Computed values

## Al(111) (clean surface), ordered monolayer of the thiol C4H10S (R-SH → RS* + ½ H2, R = butyl), 4.84 molecules per nm², 1 per cell
rev-vdW-DF2 results
remark: not checked against measurements; a thicker slab binds a little more weakly
reaction energy per molecule relative to the uncoated surface and gas-phase molecules (negative = favorable): -1.42 eV
areal reaction energy ΔE/A (uncoated surface and gas as reference, ΔE < 0 favorable): -6.9 eV/nm²

## gaseous AlH3(OH2), name: aquatrihydridoaluminium
binary-encounter-Bethe (BEB) theory on Hartree-Fock orbitals with an ωB97M-V threshold results
remark: this method missed its lab check
maximum total electron ionization cross section σ_max: 6.81 Å²

## bare (111)-oriented Ir, band of the skeletal bend at Si bonded to three F and Ir (the lower in wavenumber of 2 such; 2 modes per cell) at the reacting site before the step F* + SiF3* → SiF4 (earlier: SiF4 dissociates at its bond to F), 1.0 nm² cell
rev-vdW-DF2 results
remark: not checked against measurements
out-of-plane IR intensity per cell: 0.0 km/mol

## bare cubic TaN(100), distorted, surface Ta atom (bonded to 5 N, and to Mo of the adsorbate; 0.5 Å below the adsorbate-free surface's top heavy atom) beside the adsorbed product of the step MoO2Cl2 → MoO2Cl* + Cl*, coverage 0.65 per nm²
RPBE ΔSCF on r2SCAN+rVV10 geometries results
remark: its lab check passed, but had no case like this; the thin slab distorts; the surface is metastable, as it has a lower form; the program warned about the relaxation's electronic state; the slab is probably too thin, so it may be 0.4 eV off; its calibration, in a metal, may not carry over; the product may have lower forms
Ta 4f7/2 binding energy (referenced to the Fermi level, calibrated to one measured line): 23.36 eV